First-principles data

Formula  Space group  Functional  Result
LuSc(BO3)2  R-3  r²SCAN  n(B 2p) per atom summed over filled states 1.0; centre of gravity of the occupied B 2p states with respect to the top of the valence band -4.45 eV; n(O 2p) per atom summed over filled states 4.9; centre of gravity of the occupied O 2p states with respect to the top of the valence band -2.70 eV
Tl2SrMnF6  Pmmn  r²SCAN+U  n(F 2p) per atom summed over filled states 5.7; centre of gravity of the occupied F 2p states with respect to the top of the valence band -4.07 eV
C$_{3}$H$_{11}$Br$_{3}$InNSi  P2$_{1}$/c  r²SCAN+rVV10  n(N 2p) per atom summed over filled states 4.3; centre of gravity of the occupied N 2p states with respect to the top of the valence band -4.83 eV; n(H 1s) per atom summed over filled states 0.7; centre of gravity of the occupied H 1s states with respect to the top of the valence band -5.27 eV; n(In 5s) per atom summed over filled states 0.9; centre of gravity of the occupied In 5s states with respect to the top of the valence band -5.59 eV
Cs$_{8}$PI$_{5}$  I$\bar{4}$  r²SCAN+rVV10  n(Cs 5p) per atom summed over filled states 6.0; centre of gravity of the occupied Cs 5p states with respect to the top of the valence band -10.12 eV; n(P 3p) per atom summed over filled states 4.9; centre of gravity of the occupied P 3p states with respect to the top of the valence band -0.06 eV; n(I 5p) per atom summed over filled states 5.7; centre of gravity of the occupied I 5p states with respect to the top of the valence band -3.88 eV
SnTe$_{3}$  Cmcm  r²SCAN+rVV10  n(Sn 5s) per atom summed over filled states 1.8; barycentre of the filled part of the Sn 5s band referenced to the Fermi energy -6.49 eV; n(Sn 5p) per atom summed over filled states 2.1; n(Te 5s) per atom summed over filled states 1.9; barycentre of the filled part of the Te 5s band referenced to the Fermi energy -11.31 eV; n(Te 5p) per atom summed over filled states 4.1
Au$_{3}$Cu$_{4}$Pd$_{4}$  Immm  r²SCAN  n(Pd 4d) per atom summed over filled states 9.5; barycentre of the filled part of the Pd 4d band referenced to the Fermi energy -2.42 eV; n(Cu 3d) per atom summed over filled states 9.8; barycentre of the filled part of the Cu 3d band referenced to the Fermi energy -2.25 eV; n(Au 5d) per atom summed over filled states 9.7; barycentre of the filled part of the Au 5d band referenced to the Fermi energy -4.35 eV
In$_{3}$Pd$_{2}$Sr  C2/m  r²SCAN  n(Pd 4d) per atom summed over filled states 9.4; barycentre of the filled part of the Pd 4d band referenced to the Fermi energy -3.04 eV; n(In 5s) per atom summed over filled states 1.2; barycentre of the filled part of the In 5s band referenced to the Fermi energy -5.64 eV; n(In 5p) per atom summed over filled states 2.2; barycentre of the filled part of the In 5p band referenced to the Fermi energy -2.77 eV
Ba3Rh2ZrO9  P63/mmc  r²SCAN  n(Ba 5p) per atom summed over filled states 5.9; barycentre of the filled part of the Ba 5p band referenced to the Fermi energy -11.65 eV; n(Rh 4d) per atom summed over filled states 7.0; barycentre of the filled part of the Rh 4d band referenced to the Fermi energy -3.66 eV; n(Zr 4d) per atom summed over filled states 1.9; barycentre of the filled part of the Zr 4d band referenced to the Fermi energy -4.03 eV
Sn$_{3}$Au$_{4}$AgBa$_{2}$  P$\bar{4}$m2  r²SCAN  n(Sn 5s) per atom summed over filled states 1.7; barycentre of the filled part of the Sn 5s band referenced to the Fermi energy -7.33 eV; n(Sn 5p) per atom summed over filled states 3.3; barycentre of the filled part of the Sn 5p band referenced to the Fermi energy -2.70 eV
HfTaFe4  F-43m  r²SCAN  n(Hf 5d) per atom summed over filled states 3.2; barycentre of the filled part of the Hf 5d band referenced to the Fermi energy -2.71 eV; n(Ta 5d) per atom summed over filled states 4.0; barycentre of the filled part of the Ta 5d band referenced to the Fermi energy -2.68 eV; n(Fe 3d) per atom summed over filled states 6.7; barycentre of the filled part of the Fe 3d band referenced to the Fermi energy -2.71 eV
Ni$_{13}$Sc$_{4}$C$_{4}$  Cmmm  r²SCAN  n(Sc 3d) per atom summed over filled states 1.8; barycentre of the filled part of the Sc 3d band referenced to the Fermi energy -2.51 eV; n(Ni 3d) per atom summed over filled states 8.8; barycentre of the filled part of the Ni 3d band referenced to the Fermi energy -2.25 eV; n(C 2p) per atom summed over filled states 3.5; barycentre of the filled part of the C 2p band referenced to the Fermi energy -5.84 eV
C$_{12}$H$_{16}$CdK$_{2}$N$_{12}$O$_{16}$  C2/m  r²SCAN+rVV10  n(K 3p) per atom summed over filled states 6.0; centre of gravity of the occupied K 3p states with respect to the top of the valence band -10.39 eV; n(Cd 4d) per atom summed over filled states 10; centre of gravity of the occupied Cd 4d states with respect to the top of the valence band -5.50 eV; n(C 2p) per atom summed over filled states 1.8; centre of gravity of the occupied C 2p states with respect to the top of the valence band -6.32 eV
Li3Ba2US6  C2/m  r²SCAN+rVV10  n(Ba 5p) per atom summed over filled states 6.0; centre of gravity of the occupied Ba 5p states with respect to the top of the valence band -12.37 eV; n(U 6d) per atom summed over filled states 2.8; n(U 5f) per atom summed over filled states 2.8; centre of gravity of the occupied U 5f states with respect to the top of the valence band -0.86 eV; n(S 3p) per atom summed over filled states 5.0
Co3GeSb5  P2/m  r²SCAN  n(Co 3d) per atom summed over filled states 8.0; barycentre of the filled part of the Co 3d band referenced to the Fermi energy -2.08 eV; n(Ge 4s) per atom summed over filled states 1.6; barycentre of the filled part of the Ge 4s band referenced to the Fermi energy -8.12 eV; n(Ge 4p) per atom summed over filled states 2.7; barycentre of the filled part of the Ge 4p band referenced to the Fermi energy -2.89 eV
Ga$_{2}$CuTi$_{2}$  P4/mbm  r²SCAN  n(Ti 3d) per atom summed over filled states 2.9; barycentre of the filled part of the Ti 3d band referenced to the Fermi energy -1.57 eV; n(Cu 3d) per atom summed over filled states 9.6; barycentre of the filled part of the Cu 3d band referenced to the Fermi energy -3.54 eV; n(Ga 4s) per atom summed over filled states 1.2; barycentre of the filled part of the Ga 4s band referenced to the Fermi energy -7.07 eV
InRh$_{2}$SrGe  P4/nmm  r²SCAN  n(Ge 4s) per atom summed over filled states 1.5; barycentre of the filled part of the Ge 4s band referenced to the Fermi energy -9.31 eV; n(Ge 4p) per atom summed over filled states 2.9; barycentre of the filled part of the Ge 4p band referenced to the Fermi energy -3.53 eV